DFT results

B3LYP-D4/C-PCM run on acidic B–O hydrolysis by H3O⁺(aq) in borosilicate glass modeled as the B(OH)2–OSi(OH)3 cluster, 1 further explicit water, etchant at 1 mol/L, associative path (remark: this method missed its lab check; with so few waters the separated reactants lie too high, so the etchant seems too reactive) finished: Gibbs energy rise at 25 °C (between the two points that set ωB97M-V's barrier) = 73.1 kJ/mol
B3LYP-D4/C-PCM run on aqueous Ge(OH)3-OGe(OH)3 + HF + H3O⁺ reaction (Ge–O cleavage, GeO2 cluster model), associative reaction path, 1 M etchant as a preformed complex, 3 added explicit waters (remark: this method missed its lab check) finished: Gibbs energy rise at 25 °C (between the two points that set ωB97M-V's barrier) = 17.4 kJ/mol